Computed values

## dissociation of adsorbed BO into adsorbed B and O on Al/Co-terminated CoAl(110)
harmonic transition-state theory on rev-vdW-DF2 results
remark: this method missed its lab check on barriers
log10 of the forward rate constant in s⁻¹ (200 °C): -3.1
log10 of the forward rate constant in s⁻¹ (300 °C): -0.4
log10 of the forward rate constant in s⁻¹ (400 °C): 1.4
log10 of the backward rate constant in s⁻¹ (300 °C, per site at unit coverages): 6.1

## the reaction Al(CH3CH(CH2)CH3)(CH3CH(CH3)O)* → Al(CH3CH(CH2)CH3)* + CH3CH(CH3)O* on Al-terminated γ-TiAl(110)
harmonic transition-state theory on r2SCAN+rVV10//rev-vdW-DF2 results
remark: the same calculation in rev-vdW-DF2 missed its lab check on barriers; the slab's lower magnetic state isn't used
log10 of the forward rate constant in s⁻¹ (200 °C): 5.1
log10 of the forward rate constant in s⁻¹ (300 °C): 6.3
log10 of the forward rate constant in s⁻¹ (400 °C): 7.2
log10 of the backward rate constant in s⁻¹ (300 °C, per site at unit coverages): 7.8

## the reaction Ru(dmbd)(CO)3* → Ru(CO)3* + dmbd* on Ru(0001) precovered with 5.0 O per nm², 1.59 nm² cell, dmbd: 2,3-dimethylbutadiene
harmonic transition-state theory on optB88-vdW//rev-vdW-DF2 results
remark: the same calculation in rev-vdW-DF2 missed its lab check on clean surfaces' barriers; the layer rearranges into a higher form than its reference, and a lower one may exist; a lower path may have been missed; only an estimate, as no saddle converged; may be too fast, as any rise to the separated fragments isn't counted; further bonds break past the saddle
log10 of the forward rate constant in s⁻¹ (200 °C): -9.9
log10 of the forward rate constant in s⁻¹ (300 °C): -6.0
log10 of the forward rate constant in s⁻¹ (400 °C): -3.3
log10 of the reaction probability per collision from the gas (300 °C, if the layer doesn't block it): -2.6

## H atom transfer from adsorbed CH3C(O)CHC(CH2)O to the Si-terminated CoSi2(111) surface, leaving CH3C(O)CHC(CH)O*
harmonic transition-state theory on rev-vdW-DF2 results
remark: this method missed its lab check on barriers; the surface itself rearranges
log10 of the forward rate constant in s⁻¹ (200 °C): 5.6
log10 of the forward rate constant in s⁻¹ (300 °C): 6.9
log10 of the forward rate constant in s⁻¹ (400 °C): 7.8
log10 of the backward rate constant in s⁻¹ (300 °C, per site at unit coverages): 5.8

## the reaction Mo(NH2)I2* → MoI2* + NH2* on Mo/N-terminated β-Mo2N(001)
harmonic transition-state theory on optB88-vdW//rev-vdW-DF2 results
remark: the same calculation in rev-vdW-DF2 missed its lab check on barriers; the program warned about an electronic state; the barrier may be far too high, as the path may not begin at the reactant's lowest pose
log10 of the forward rate constant in s⁻¹ (200 °C): 4.3
log10 of the forward rate constant in s⁻¹ (300 °C): 5.9
log10 of the forward rate constant in s⁻¹ (400 °C): 7.0
log10 of the backward rate constant in s⁻¹ (300 °C, per site at unit coverages): 9.0

## bond-breaking step NH3* → NH2* + hydrogen adatom on molybdenum (110) with a preadsorbed (CH3)3CN density of 2.9 nm⁻², cell cross-section 1.75 nm^2
harmonic transition-state theory on rev-vdW-DF2 results
remark: this method missed its lab check on clean surfaces' barriers
log10 of the forward rate constant in s⁻¹ (200 °C): 7.4
log10 of the forward rate constant in s⁻¹ (300 °C): 8.3
log10 of the forward rate constant in s⁻¹ (400 °C): 8.9
log10 of the backward rate constant in s⁻¹ (300 °C, per site at unit coverages): -1.1

## WO2Cl2* + SiH3* → WO2Cl* + SiH3Cl* step on the (112) surface of tetragonal WSi2 with Si termination
harmonic transition-state theory on r2SCAN+rVV10//rev-vdW-DF2 results
remark: the same calculation in rev-vdW-DF2 missed its lab check on barriers
log10 of the forward rate constant in s⁻¹ (200 °C, per site at unit coverages): -1.0
log10 of the forward rate constant in s⁻¹ (300 °C, per site at unit coverages): 1.3
log10 of the forward rate constant in s⁻¹ (400 °C, per site at unit coverages): 2.9
log10 of the backward rate constant in s⁻¹ (300 °C, per site at unit coverages): 4.2

## NH2NH* dissociation into NH2* and NH* on Rh(111)
harmonic transition-state theory on optB88-vdW//rev-vdW-DF2 results
remark: the same calculation in rev-vdW-DF2 missed its lab check on barriers
log10 of the forward rate constant in s⁻¹ (200 °C): 7.4
log10 of the forward rate constant in s⁻¹ (300 °C): 8.5
log10 of the forward rate constant in s⁻¹ (400 °C): 9.3
log10 of the backward rate constant in s⁻¹ (300 °C, per site at unit coverages): -2.9

## the reaction cyclo[CH(SiI3)CHCHCHCH]* → cyclo[CH(SiI2)CHCHCHCH]* + I* on Si-terminated Mo3Si(110)
harmonic transition-state theory on rev-vdW-DF2 results
remark: this method missed its lab check on barriers
log10 of the forward rate constant in s⁻¹ (200 °C): 8.3
log10 of the forward rate constant in s⁻¹ (300 °C): 9.1
log10 of the forward rate constant in s⁻¹ (400 °C): 9.6
log10 of the backward rate constant in s⁻¹ (300 °C, per site at unit coverages): 1.1
log10 of the reaction probability per collision from the gas (300 °C): 0.0

## elementary step Al(C2H5)Br2* + * → AlBr2* + C2H5* on Al-terminated Al3Ti(110)
harmonic transition-state theory on optB88-vdW//rev-vdW-DF2 results
remark: the same calculation in rev-vdW-DF2 missed its lab check on barriers
log10 of the forward rate constant in s⁻¹ (200 °C): 8.4
log10 of the forward rate constant in s⁻¹ (300 °C): 9.1
log10 of the forward rate constant in s⁻¹ (400 °C): 9.5
log10 of the backward rate constant in s⁻¹ (300 °C, per site at unit coverages): 10.9
log10 of the reaction probability per collision from the gas (300 °C): 0.0

## CH3CH(CH2)CH3* → CH3C(CH2)CH3* + H* on Al/Ni-terminated NiAl(110)
harmonic transition-state theory on optB88-vdW//rev-vdW-DF2 results
remark: the same calculation in rev-vdW-DF2 missed its lab check on barriers
log10 of the forward rate constant in s⁻¹ (200 °C): 7.2
log10 of the forward rate constant in s⁻¹ (300 °C): 8.2
log10 of the forward rate constant in s⁻¹ (400 °C): 8.9
log10 of the backward rate constant in s⁻¹ (300 °C, per site at unit coverages): 5.4

## decomposition of surface-bound NH2N to surface-bound NHN and hydrogen adatom on Ir(211)
harmonic transition-state theory on optB88-vdW//rev-vdW-DF2 results
remark: the same calculation in rev-vdW-DF2 missed its lab check on barriers
log10 of the forward rate constant in s⁻¹ (200 °C): 5.6
log10 of the forward rate constant in s⁻¹ (300 °C): 6.7
log10 of the forward rate constant in s⁻¹ (400 °C): 7.6
log10 of the backward rate constant in s⁻¹ (300 °C, per site at unit coverages): 2.9

## the reaction SiCl2CH3* → CH3* + SiCl2* on Si-terminated hexagonal MoSi2(10-11)
harmonic transition-state theory on rev-vdW-DF2 results
remark: this method missed its lab check on barriers
log10 of the forward rate constant in s⁻¹ (200 °C): 6.2
log10 of the forward rate constant in s⁻¹ (300 °C): 7.2
log10 of the forward rate constant in s⁻¹ (400 °C): 8.0
log10 of the backward rate constant in s⁻¹ (300 °C, per site at unit coverages): 3.5

## elementary step Al(C2H5)3Cl* → Al(C2H5)2Cl* + C2H5* on RhAl(110) with mixed Al/Rh termination
harmonic transition-state theory on rev-vdW-DF2 results
remark: this method missed its lab check on barriers
log10 of the forward rate constant in s⁻¹ (200 °C): 10.6
log10 of the forward rate constant in s⁻¹ (300 °C): 10.9
log10 of the forward rate constant in s⁻¹ (400 °C): 11.1
log10 of the backward rate constant in s⁻¹ (300 °C, per site at unit coverages): 3.9

## the reaction SiClI2* → SiI2* + Cl* on Si/Ti-terminated C54-TiSi2(131) (axes a < b < c)
harmonic transition-state theory on r2SCAN+rVV10//rev-vdW-DF2 results
remark: the same calculation in rev-vdW-DF2 missed its lab check on barriers; no saddle, and the path may rise further
log10 of the forward rate constant in s⁻¹ (200 °C): 11.2
log10 of the forward rate constant in s⁻¹ (300 °C): 11.4
log10 of the forward rate constant in s⁻¹ (400 °C): 11.5
log10 of the backward rate constant in s⁻¹ (300 °C, per site at unit coverages): 7.5

## the reaction SiI2N(C(CH3)(NCH(CH3)2))(CH(CH3)2)* → SiIN(C(CH3)(NCH(CH3)2))(CH(CH3)2)* + I* on Ni/Si-terminated NiSi(111)
harmonic transition-state theory on RPBE//rev-vdW-DF2 results
remark: the saddle has no imaginary mode on a rigid slab; close to its periodic image, so may depend on the cell's size
log10 of the forward rate constant in s⁻¹ (200 °C): 11.5
log10 of the forward rate constant in s⁻¹ (300 °C): 11.7
log10 of the forward rate constant in s⁻¹ (400 °C): 11.8

## the reaction HCOOH* → HCOO* + H* on W(110)
harmonic transition-state theory on rev-vdW-DF2 results
remark: this method missed its lab check on barriers
log10 of the forward rate constant in s⁻¹ (200 °C): 7.6
log10 of the forward rate constant in s⁻¹ (300 °C): 8.6
log10 of the forward rate constant in s⁻¹ (400 °C): 9.3
log10 of the backward rate constant in s⁻¹ (300 °C, per site at unit coverages): -1.9
log10 of the reaction probability per collision from the gas (300 °C): 0.0

## H atom transfer from adsorbed CH3CH to the Si-terminated NbSi2(10-12) surface, leaving CH3C*
harmonic transition-state theory on rev-vdW-DF2 results
remark: this method missed its lab check on barriers
log10 of the forward rate constant in s⁻¹ (200 °C): 9.1
log10 of the forward rate constant in s⁻¹ (300 °C): 9.8
log10 of the forward rate constant in s⁻¹ (400 °C): 10.3
log10 of the backward rate constant in s⁻¹ (300 °C, per site at unit coverages): 7.3

## reaction Ni(dmap)2* → Ni(dmap)* + dmap* on Ni(111), dmap: 1-dimethylamino-2-propoxide
harmonic transition-state theory on rev-vdW-DF2 results
remark: this method missed its lab check on barriers; DFT didn't follow the whole path
log10 of the forward rate constant in s⁻¹ (200 °C): 4.1
log10 of the forward rate constant in s⁻¹ (300 °C): 5.7
log10 of the forward rate constant in s⁻¹ (400 °C): 6.8
log10 of the backward rate constant in s⁻¹ (300 °C, per site at unit coverages): 1.9
log10 of the reaction probability per collision from the gas (300 °C): 0.0

## CH3C(CH2)CH3* → CH3C(CH2)CH2* + H* on Al/Sc-terminated Al3Sc(111)
harmonic transition-state theory on r2SCAN+rVV10//rev-vdW-DF2 results
remark: the same calculation in rev-vdW-DF2 missed its lab check on barriers
log10 of the forward rate constant in s⁻¹ (200 °C): 7.8
log10 of the forward rate constant in s⁻¹ (300 °C): 8.4
log10 of the forward rate constant in s⁻¹ (400 °C): 8.9
log10 of the backward rate constant in s⁻¹ (300 °C, per site at unit coverages): 6.5
log10 of the reaction probability per collision from the gas (300 °C): -2.0

## Ti(NH2)Br4(ad) → Ti(HBr)(NH)Br3(ad) on TiN(100) (N/Ti-terminated)
harmonic transition-state theory on RPBE//rev-vdW-DF2 results
log10 of the forward rate constant in s⁻¹ (200 °C): 2.0
log10 of the forward rate constant in s⁻¹ (300 °C): 4.1
log10 of the forward rate constant in s⁻¹ (400 °C): 5.6
log10 of the backward rate constant in s⁻¹ (300 °C): 11.7

## elementary step CCCCC* + * → CCC* + C2* on Al-terminated RuAl(100)
harmonic transition-state theory on rev-vdW-DF2 results
remark: this method missed its lab check on barriers
log10 of the forward rate constant in s⁻¹ (200 °C): -2.9
log10 of the forward rate constant in s⁻¹ (300 °C): -0.2
log10 of the forward rate constant in s⁻¹ (400 °C): 1.8
log10 of the backward rate constant in s⁻¹ (300 °C, per site at unit coverages): 7.3

## surface reaction cyclo[CCHCHCHCH](ads) → cyclo[CCCHCHCH](ads) + H(ads) on PtSi(011) (Si termination, b < a < c setting)
harmonic transition-state theory on optB88-vdW//rev-vdW-DF2 results
remark: the same calculation in rev-vdW-DF2 missed its lab check on barriers
log10 of the forward rate constant in s⁻¹ (200 °C): -0.2
log10 of the forward rate constant in s⁻¹ (300 °C): 2.1
log10 of the forward rate constant in s⁻¹ (400 °C): 3.8
log10 of the backward rate constant in s⁻¹ (300 °C, per site at unit coverages): 1.8

## reaction AlCpI2* → AlCpI* + I* on Al-terminated θ-CuAl2(001)
harmonic transition-state theory on r2SCAN+rVV10//rev-vdW-DF2 results
remark: the same calculation in rev-vdW-DF2 missed its lab check on barriers; an adsorbate has partly split
log10 of the forward rate constant in s⁻¹ (200 °C): 10.9
log10 of the forward rate constant in s⁻¹ (300 °C): 11.1
log10 of the forward rate constant in s⁻¹ (400 °C): 11.3

## decomposition CH3CHCH2* → CH3CCH2* + H* over Ni-terminated δ-Ni2Si(100), indexed with b < a < c
harmonic transition-state theory on optB88-vdW//rev-vdW-DF2 results
remark: the same calculation in rev-vdW-DF2 missed its lab check on barriers
log10 of the forward rate constant in s⁻¹ (200 °C): 2.6
log10 of the forward rate constant in s⁻¹ (300 °C): 4.4
log10 of the forward rate constant in s⁻¹ (400 °C): 5.6
log10 of the backward rate constant in s⁻¹ (300 °C, per site at unit coverages): 9.5
log10 of the reaction probability per collision from the gas (300 °C): -1.1

## reaction Zr(N(CH3)2)2* → Zr(N(CH3)2)* + N(CH3)2* on Si-terminated ZrSi2(021) (axes c < a < b)
harmonic transition-state theory on r2SCAN+rVV10//rev-vdW-DF2 results
remark: the same calculation in rev-vdW-DF2 missed its lab check on barriers
log10 of the forward rate constant in s⁻¹ (200 °C): 2.6
log10 of the forward rate constant in s⁻¹ (300 °C): 4.5
log10 of the forward rate constant in s⁻¹ (400 °C): 5.8
log10 of the backward rate constant in s⁻¹ (300 °C, per site at unit coverages): 0.6